electron-induced fragmentation of gas-phase LaO into O⁺, a neutral lanthanum atom and 2 outgoing electrons
functional: CCSD(T)//ωB97X-D3(BJ)
remark: not checked against measurements; includes a large, rough spin-orbit shift; spin-contaminated; an atom's spin-orbit lowering may be too small
thermochemical threshold E$_{th}$(0 K): 21.42 eV

a-InZnO (In:Zn = 1:1), Zn atom (bonded to 4 O; 3.47 Å from the defect) at an O vacancy holding one H (charge +1; as H on metal; the missing O was bonded to 3 In and 1 Zn; nearest metals In at 2.0 Å, In at 2.3 Å, In at 2.5 Å, Zn at 2.6 Å and Zn at 2.6 Å)
functional: LAK on r2SCAN geometries
remark: such values missed their lab check; a learned potential made the glass
C_Q(⁶⁷Zn): 22.5 MHz

isolated neutral Be–Se atom pair, lowest electronic state found, unrestricted calculation
functional: scalar-relativistic r2SCAN
number of excess majority-spin electrons at a distance of 1.5 Å: 0.00
number of excess majority-spin electrons at a distance of 1.6 Å: 0.00

L21 MgNi$_{2}$Sn, r2SCAN-optimized geometry
functional: LAK
Fermi velocity averaged over the Fermi surface: 6.99 ×10⁵ m/s

gas-phase reaction SiH2Me2 → SiHMe + CH4
functional: ωB97M(2)//PBE0-D3(BJ)
heat of reaction at 298 K (ΔH, negative if exothermic): 222.7 kJ mol⁻¹

reactant complex of the gas-phase ligand exchange MoH2Cp2 + Al(CH3)2Cl → MoHCp2Cl + AlH(CH3)2, S = 0
functional: r2SCAN-D4//ωB97X-D3(BJ)
remark: not checked against measurements
ΔH(298 K) relative to separated reactants: -81.9 kJ mol⁻¹

wurtzite Al$_{0.67}$Sc$_{0.33}$N(0001) thin-film capacitor with its top and bottom Al(111) electrodes shorted together, abrupt-interface single-domain slab with 10 cation planes, minority cations forming ordered zigzag chains, film lattice imposed in plane on fcc Al, polarization directed toward higher plane numbers
functional: r2SCAN+rVV10
remark: not checked against measurements; an electrode reconstructed
average Bader charge of the cations in cation plane 1: 2.22 e
average Bader charge of the cations in cation plane 2: 2.23 e
average Bader charge of the cations in cation plane 3: 2.22 e
average Bader charge of the cations in cation plane 4: 2.23 e
average Bader charge of the cations in cation plane 5: 2.23 e
average Bader charge of the cations in cation plane 6: 2.23 e

a Si dangling bond (backed by two C and one N) near the interface of nitrided SiO2 on 4H-SiC(11-20), 0.6 Å into the 4H-SiC from interface 2, total charge +1, reaction: Si-H + H in a bond of the channel → bare Si + H2
functional: r2SCAN + harmonic transition-state theory
remark: one path at one site in one model; the bonds that change differ from those named; only H's modes are counted; no tunnelling; the same calculation in HSE06 missed its lab check
hydrogen/deuterium rate ratio of the forward reaction at 125 °C: 2.8
hydrogen/deuterium rate ratio of the forward reaction at 400 °C: 2.0
reverse H/D kinetic isotope effect at 125 °C: 1.8
reverse H/D kinetic isotope effect at 400 °C: 1.8